Simulation summary

At the r2SCAN level, a sheet of HfZrSn2Se8 (remark: doubtful: the cell and its end members may not have kept one structure) shows a ΔE$_{mix}$ vs. isostructural 2D Hf$_3$ZrSe$_8$ and 2D ZrSn$_3$Se$_8$ of 23.83 meV/atom.